interstitial H near the interface of HfO2 on Si(001), 0.6 Å into the amorphous HfO2 from interface 2, the lower (001) face of Si against HfO2, bonded to 1 O at charge +1, bonded to 1 Si at charge -1 by TASK (remark: one site in one model; one charge is only metastable; the same calculation in HSE06 missed its lab check) → (+1/0) charge transition level above the Si VBM 1.17 eV, (0/-1) charge transition level above the Si VBM -0.26 eV
interstitial O near the SiO₂/Si(111) interface, 0.7 Å into the Si from interface 2, bonded to 2 Si at charge 0, bonded to 2 Si at charge -2 by DFT-HSE06 (remark: one site in one model; one charge is only metastable; its rebonding leaves an atom further out short of a bond; its depth differs with its charge; this method missed its lab check) → (-1/-2) charge transition level above the Si VBM 1.38 eV, E_CBM(Si) − ε(-1/-2) -0.26 eV, thermodynamic transition level ε(-1/-2) relative to the valence band maximum of amorphous SiO₂ 5.02 eV, E_CBM(a-SiO₂) − ε(-1/-2) 2.45 eV
an O vacancy near the interface of Si2N2O on Si(001), 4.0 Å into the amorphous Si2N2O from interface 1, at a site bonded to 2 Si by HISS (remark: one site in one model; a metastable level in HSE06; the same calculation in HSE06 missed its lab check) → (+2/+1) charge transition level above the Si VBM 0.43 eV
H interstitial near the interfaces of Hf₀.₅Zr₀.₅O₂ on SiO₂ on Si(001), 2.3 Å into the amorphous Hf0.5Zr0.5O2 from interface 2, the first interface of SiO2 with Hf0.5Zr0.5O2, bonded to 1 O at charge +1, bonded to 2 Hf at charge -1 by HISS (remark: one site in one model; a metastable level in HSE06; includes a wider rearrangement of the stack; the H stays a proton, with its electrons on the stack's own atoms; the same calculation in HSE06 missed its lab check) → (0/-1) charge transition level above the Si VBM 0.32 eV
O interstitial near the interfaces of HfO₂ on SiO₂ on Si(001), 0.1 Å into the amorphous SiO2 from interface 2, the first interface of SiO2 with HfO2, bonded to 1 Hf + 1 O + 1 Si at charge 0, bonded to 1 Hf + 1 Si at charge -2 by DFT-r2SCAN (remark: one site in one model; one charge is only metastable; its depth differs with its charge; the same calculation in HSE06 missed its lab check) → (0/-1) charge transition level above the Si VBM -0.89 eV
Pt on the Si site near the interface of Si₄O₅N₂ on Si(001), 3.4 Å into the Si from interface 1 by TASK (remark: one site in one model; one charge is only metastable) → (+2/+1) charge transition level above the Si VBM -0.34 eV, (+1/0) charge transition level above the Si VBM -0.12 eV, (-1/-2) charge transition level above the Si VBM 1.10 eV
phosphorus substituting for silicon with added hydrogen close to the interface between Si₃N₄ and Si(001), 1.2 Å into the Si from interface 1 by DFT-HSE06 (remark: one site in one model; this method missed its lab check) → (+2/0) charge transition level above the Si VBM 0.25 eV
interstitial O near the Al₂O₃/Si(001) interface, 0.5 Å into the amorphous Al2O3 from interface 2, the lower (001) face of Si against Al2O3, bonded to 2 Si at charge 0, bonded to 3 Al at charge -2 by DFT-HSE06 (remark: one site in one model; includes a wider rearrangement of the stack; the defect moves or rebonds away from this site; not converged with the cell's size; its depth differs with its charge; this method missed its lab check) → (0/-2) charge transition level above the Si VBM 0.61 eV, E_CBM(Si) − ε(0/-2) 0.52 eV, thermodynamic transition level ε(0/-2) relative to the valence band maximum of amorphous Al₂O₃ 4.00 eV, E_CBM(a-Al₂O₃) − ε(0/-2) 1.44 eV